| Crystal | Symmetry | Functional | DOS at E_F [per eV per atom] |
|---|---|---|---|
| Ca₂YAg₂ | #127 | r²SCAN | 0.53 |
| V₂CSe₂ | #166 | r2SCAN+rVV10 | 0.21 |
| YFe | #62 | r²SCAN | 0.76 |
| RhPdPt₂ | #166 | r²SCAN | 1.17 |
| NbWAl6 | P4/mmm | r²SCAN | 0.38 |
| Ti₃Nb₂Sn | #65 | r²SCAN | 1.06 |
| Zr₂Au | #139 | r²SCAN | 0.42 |
| Ca2RhAu | P4/mmm | r²SCAN | 0.26 |